First-principles data

1. intermetallic Gd$_2$AgZn(110) (P4/mmm), 5.1 Å thick film: r2SCAN+SOC (remark: doubtful: it includes the strain energy of another functional's geometry) E$_{surf}$ 1.01 J m⁻²
2. ScSi2TaO8 (I-4), neutral O interstitial, 24-atom cell, from the pure elements: MACE-MPA-0 (machine-learned potential) formation enthalpy 2.76 eV
3. GaSrSiH (P3m1), Al-on-Ga substitution (Al$_\text{Ga}$), sublattice concentration 1/9: HSE06 theoretical maximum bandgap in the neighbourhood of the Fermi energy 0.979 eV, theoretical occupied-unoccupied gap 0.979 eV
4. Nb$_8$FeS$_9$ (niobium iron sulfide) (R3m), closely spaced dopants: r2SCAN+rVV10 density of electronic states g(E) within roughly 0.4 eV on either side of the Fermi level 0.556 states/eV per atom, spin polarisation near the Fermi level -12.61 %, net spin magnetization integrated over the cell 5.49 μB, maximum site-projected spin moment 3.152 μB
5. Pd2In3 (P-3m1), Ag substituting for In (11-fold site), 1 in 27: LDA density of electronic states g(E) within roughly 0.4 eV on either side of the Fermi level 0.275 states/eV per atom
6. intermetallic HfPtCuIn(110) (F-43m), 4.6 Å thick film: r2SCAN density of electronic states g(E) within roughly 0.2 eV on either side of the Fermi level 0.613 states/eV per atom
7. Rh$_2$Ge (rhodium germanide) (Pnma), (100) surface plane, 8.1 Å thick film: PBEsol theoretical electronic band gap 0.00 eV
8. intermetallic BaPdSn(001) (P2$_1$3), 3.5 Å thick film: r2SCAN work function φ 3.53 eV
9. Cd$_3$HgSe$_4$ (cadmium mercury selenide) (Pmn2$_1$), (010) surface plane, 14.9 Å thick film: vdW-DF2 VBM depth below vacuum 5.85 eV
10. Bi$_2$O$_2$Se (I4/mmm), Si-on-O substitution (Si$_\text{O}$), sublattice concentration 1/10: HSE06 (remark: doubtful: the cell isn't fully relaxed) theoretical maximum bandgap in the neighbourhood of the Fermi energy 0.221 eV, theoretical occupied-unoccupied gap 0.000 eV
11. MgCdHg3S5 (R3m): HSE06 theoretical electronic band gap 1.10 eV
12. intermetallic NbNi$_3$(10-10) (P6$_3$/mmc), 8.8 Å thick film: MS-PBEl density of electronic states g(E) within roughly 0.2 eV on either side of the Fermi level 0.503 states/eV per atom
13. intermetallic Ba$_2$MgBi$_2$ (C2/c), Au-on-Mg substitution (Au$_\text{Mg}$), sublattice concentration 1/6: r2SCAN theoretical maximum bandgap in the neighbourhood of the Fermi energy 0.748 eV, theoretical occupied-unoccupied gap 0.000 eV
14. La$_2$PdNiSb$_2$ (lanthanum palladium nickel antimonide) (P-6m2): vdW-DF2 density of electronic states g(E) within roughly 0.2 eV on either side of the Fermi level 0.472 states/eV per atom
15. SnCdGe$_2$O$_7$ (Imma), Ag-on-Cd substitution (Ag$_\text{Cd}$), sublattice concentration 1/4: BEEF-vdW net spin magnetization integrated over the cell 1 μB, maximum site-projected spin moment 0.397 μB
16. intermetallic SrPdAl$_3$(100) (I4mm), 10.8 Å thick film: MACE-MPA-0 (machine-learned potential) E$_{surf}$ 0.96 J m⁻²